Calculated properties

HSE06 ΔSCF on r2SCAN+rVV10 geometries run on hydroxylated m-HfO2(-111) with terminal and bridging OH coverages of 2.3 and 2.3 nm⁻², C atom (bonded to 2 H, N and C) of intact adsorbed (3-aminopropyl)triethoxysilane, at a coverage of 0.76/nm² (remark: not checked against measurements; partly dissociated, with a bond stretched by over 18%; a bond of the surface opens) finished: core-level C 1s binding-energy shift (relative to C bonded to 2 H, N and C in gaseous APTES) = 0.13 eV
PBEsol ΔSCF on r2SCAN+rVV10 geometries run on O-covered Mo(110) (0.50 ML, threefold sites, 2×1), C atom (bonded to 2 O, and to 2 Mo of the surface) of intact adsorbed CO2, at a coverage of 0.89/nm² (remark: not checked against measurements) finished: C 1s BE shift from C with 2 bonded O neighbors in CO2 vapor (WF of the adsorbate-free surface added) = -6.04 eV
r2SCAN ΔSCF on r2SCAN+rVV10 geometries run on α-cristobalite SiO2(101) surface with 2.4 OSi(CH3)3 and 2.4 OH groups per nm², C atom (in a molecule with no bond to the surface; bonded to H and 2 O) of intact adsorbed HCOOH, at a coverage of 0.61/nm² (remark: not checked against measurements; one of several forms of this termination; at best metastable, as a reacted form is lower; less sure, as electrons probably drifted into a level that the hole pulls down) finished: C 1s CLS (ref. C bonded to H and 2 O in HCOOH gas) = -1.35 eV, final-state (screening) part of the C 1s shift (relative to C bonded to H and 2 O in gaseous HCOOH) = -1.33 eV
HSE06 ΔSCF on r2SCAN geometries run on germanium-I, N_Ge-C_Ge complex, at the measured lattice, charge -1, atom: C with 3 Ge at 1.94 Å, part of the defect (remark: such values missed their lab check; one k-point can split like atoms by about 0.3 eV) finished: ΔE_B(C 1s) relative to C_Ge (q = 0) = -1.93 eV
PBEsol ΔSCF on r2SCAN+rVV10 geometries run on adsorbate-free Cu (111) facet, C atom (bonded to 2 O and C) of intact adsorbed CF3COOH, at a coverage of 1.14/nm² (remark: not checked against measurements) finished: C 1s binding energy shift with respect to C bound to 2 O and another C in gaseous CF3COOH (adsorbate-free surface's work function added) = -3.62 eV
PBEsol ΔSCF on r2SCAN+rVV10 geometries run on hydroxylated wurtzite ZnO(0001) (5.6 bridging OH/nm²), C atom (in C2H5O3Zn; bonded to 2 H, O and C) of the adsorbed product of the step O-ZnEt* + O3 → O-Zn(OOOEt)* (earlier: ZnEt2 binds at O-H and loses Et as C2H6), at a coverage of 0.92/nm² (remark: not checked against measurements; the slab has an unscreened polarization field; the product may have lower forms) finished: core-level C 1s binding-energy shift (relative to C bonded to 3 H and C in gaseous ZnEt2) = -0.70 eV
HSE06 ΔSCF on r2SCAN+rVV10 geometries run on p(2×2) asymmetric-dimer reconstruction of clean Si(100), C atom (bonded to 3 H and N) of intact adsorbed HNEtMe, at a coverage of 0.85/nm² (remark: not checked against measurements) finished: core-level C 1s binding-energy shift (relative to C bonded to 3 H and N in gaseous HNEtMe) = 0.10 eV
r2SCAN ΔSCF on r2SCAN+rVV10 geometries run on Ir(111) surface with a 1/4 ML (2×2) oxygen overlayer in fcc hollow sites, C atom (bonded to 3 H and C; one of 2 alike) of intact adsorbed acetylacetone (enol), at a coverage of 0.98/nm² (remark: not checked against measurements; a bond of the surface opens) finished: core-level C 1s binding-energy shift (relative to C bonded to 3 H and C in gaseous Hacac, 1.49 Å from its heavy neighbour, after adding the adsorbate-free surface's work function) = -1.39 eV, initial-state part of the C 1s shift (relative to C bonded to 3 H and C in gaseous Hacac, 1.49 Å from its heavy neighbour, after adding the adsorbate-free surface's work function) = 0.45 eV, final-state (screening) part of the C 1s shift (relative to C bonded to 3 H and C in gaseous Hacac, 1.49 Å from its heavy neighbour, after adding the adsorbate-free surface's work function) = -1.84 eV
HSE06 ΔSCF run on SiO2/4H-SiC(11-20), C atom (bonded to 4 Si at 1.85 to 2.12 Å; 3.0 Å from the defect's centre; 5.2 Å into the 4H-SiC from the interface) at a C vacancy (charge -2; 3.8 Å into the 4H-SiC from the interface) in a stack (remark: atoms' shifts narrowly missed their lab check; one small model of the interface) finished: ΔBE(C 1s) vs. the interior average of defect-free 4H-SiC = -1.36 eV
r2SCAN ΔSCF on r2SCAN+rVV10 geometries run on adsorbate-free Ru (0001) facet, C atom (in C11H13Hf; bonded to H, 2 C and Hf; one of 8 alike) of reacted HfCp2Me2 (split into C11H13Hf (on Ru) and CH3 (on Ru)), at a coverage of 0.99/nm² (remark: not checked against measurements; other products may be lower; a charge-transfer final state, so the main line may lie higher) finished: core-level C 1s binding-energy shift (relative to C bonded to H, 2 C and Hf in gaseous HfCp2Me2, after adding the adsorbate-free surface's work function) = -0.20 eV, final-state (screening) part of the C 1s shift (relative to C bonded to H, 2 C and Hf in gaseous HfCp2Me2, after adding the adsorbate-free surface's work function) = -2.11 eV
r2SCAN ΔSCF on r2SCAN+rVV10 geometries run on amorphous Al2O3 with 7.2 OH groups/nm², C atom (in C3H9Si; bonded to 3 H and Si; one of 3 alike) of reacted SiMe3Cl (split into C3H9Si (on O) and Cl (with no bond to the surface)), at a coverage of 0.90/nm² (remark: not checked against measurements; one small patch, and a learned potential made the glass; the surface is metastable, as it has a lower form; other products may be lower) finished: C 1s XPS chemical shift vs. C bonded to 3 H and one Si in gas-phase TMCS = -0.99 eV, initial-state part of the C 1s shift (relative to C bonded to 3 H and Si in gaseous SiMe3Cl) = -0.35 eV, final-state (screening) part of the C 1s shift (relative to C bonded to 3 H and Si in gaseous SiMe3Cl) = -0.64 eV
r2SCAN ΔSCF on r2SCAN+rVV10 geometries run on clean surface of InGaZnO4 in the amorphous phase, C atom (bonded to H, 2 C and Ru; one of 10 alike) of intact adsorbed RuCp2, at a coverage of 0.86/nm² (remark: not checked against measurements; one small patch, and a learned potential made the glass; a bond of the surface opens) finished: core-level C 1s binding-energy shift (relative to C bonded to H, 2 C and Ru in gaseous RuCp2) = 1.20 eV, initial-state part of the C 1s shift (relative to C bonded to H, 2 C and Ru in gaseous RuCp2) = 2.28 eV, final-state (screening) part of the C 1s shift (relative to C bonded to H, 2 C and Ru in gaseous RuCp2) = -1.08 eV
r2SCAN ΔSCF on r2SCAN+rVV10 geometries run on β-Si3N4(0001) with 6.0 NH2 and 6.0 NH per nm², C atom (bonded to 3 H and Al) of intact adsorbed AlMeCl2, coverage 0.67 per nm² (remark: not checked against measurements) finished: core-level C 1s binding-energy shift (relative to C bonded to 3 H and Al in gaseous AlMeCl2) = -2.96 eV, initial-state part of the C 1s shift (relative to C bonded to 3 H and Al in gaseous AlMeCl2) = -2.02 eV, final-state (screening) part of the C 1s shift (relative to C bonded to 3 H and Al in gaseous AlMeCl2) = -0.94 eV
HSE06 ΔSCF on r2SCAN geometries run on 4H-carborundum, O_i-P_Si complex, 4H polytype, charge +1, on the Si site with 4 C at 1.88 to 1.89 Å and the C site with 4 Si at 1.88 to 1.90 Å, atom: C with 1 O at 1.40 Å, 1 P at 1.78 Å and 2 Si at 1.87 to 1.91 Å, 1.4 Å from the defect (remark: such values missed their lab check) finished: C 1s binding energy shift with respect to the corresponding site in the pristine bulk = 2.19 eV, C 1s XPS chemical shift vs. the mean of all carbon sites in the defect-free crystal = 2.17 eV
PBEsol ΔSCF on r2SCAN geometries run on baddeleyite (zirconium oxide), Ge_Zr-C_O complex, charge +2, on the O site with 3 Zr at 2.05 to 2.16 Å, atom: C with 2 O at 1.28 to 1.29 Å and 1 Ge at 1.94 Å, part of the defect (remark: such values missed their lab check; less sure, as charge may have moved towards the hole) finished: C 1s XPS chemical shift vs. interstitial C (q = +4) = -3.12 eV
r2SCAN ΔSCF on r2SCAN+rVV10 geometries run on adsorbate-free W (110) facet, C atom (bonded to O and 2 C, and to W of the surface) of intact adsorbed acetone, at a coverage of 0.88/nm² (remark: not checked against measurements) finished: core-level C 1s binding-energy shift (relative to C bonded to O and 2 C in gaseous acetone, after adding the adsorbate-free surface's work function) = -3.70 eV, initial-state part of the C 1s shift (relative to C bonded to O and 2 C in gaseous acetone, after adding the adsorbate-free surface's work function) = 0.14 eV, final-state (screening) part of the C 1s shift (relative to C bonded to O and 2 C in gaseous acetone, after adding the adsorbate-free surface's work function) = -3.84 eV
PBEsol ΔSCF on r2SCAN+rVV10 geometries run on adsorbate-free Co (0001) facet, C atom (in C2H5; bonded to 2 H and C, and to 3 Co of the surface) of reacted EtI (split into C2H5 (on Co) and I (on Co)), at a coverage of 1.19/nm² (remark: not checked against measurements; other products may be lower) finished: core-level C 1s binding-energy shift (relative to C bonded to 2 H, C and I in gaseous EtI, after adding the adsorbate-free surface's work function) = -2.25 eV
RPBE ΔSCF on r2SCAN+rVV10 geometries run on bare Al(111), C atom (in C2H6N; bonded to 3 H and N; one of 2 alike) of the adsorbed product of the step SiMe3(NMe2) → SiMe3* + NMe2*, coverage 0.91 per nm² (remark: not checked against measurements; the product may have lower forms) finished: shift in carbon 1s binding energy, after adding the work function of the surface without adsorbate, from that of C bonded to 3 H and one N in N,N-dimethyltrimethylsilylamine vapour = -1.83 eV
RPBE ΔSCF on r2SCAN+rVV10 geometries run on bare, unpassivated (110) RuAl, C atom (bonded to 3 H and Al) of intact adsorbed AlMe2(OiPr), at a coverage of 1.00/nm² (remark: not checked against measurements; at best metastable, as a reacted form is lower) finished: C 1s XPS chemical shift from C bound to 3 H and one Al in gas-phase (CH3)2AlOCH(CH3)2, with the work function of the surface before adsorption added = -1.42 eV
r2SCAN ΔSCF on r2SCAN+rVV10 geometries run on adsorbate-free (111) surface of CoSi2 with Si/Co/Si as its top three atomic layers, C atom (bonded to 3 H and C; C-C 1.54 Å) of intact adsorbed AlEt3, at a coverage of 0.91/nm² (remark: not checked against measurements; at best metastable, as a reacted form is lower) finished: core-level C 1s binding-energy shift (relative to C bonded to 3 H and C in gaseous AlEt3, after adding the adsorbate-free surface's work function) = -0.92 eV, initial-state part of the C 1s shift (relative to C bonded to 3 H and C in gaseous AlEt3, after adding the adsorbate-free surface's work function) = 1.28 eV, final-state (screening) part of the C 1s shift (relative to C bonded to 3 H and C in gaseous AlEt3, after adding the adsorbate-free surface's work function) = -2.20 eV